Simulation summary

r2SCAN meta-GGA gives a missing In atom in InGaZnO₄ in P2/m, monoclinic (an ordered alloy) a transition level ε(2-/3-) measured from the VBM of 0.70 eV. r2SCAN+rVV10 with HSE06 band edges predicts that a substitutional Sc impurity at the Mg site in NiAs-type MgTe in P6₃/mmc, hexagonal (in the growth that favours it most) has a formation energy (EF = Eg/2) of -0.59 eV.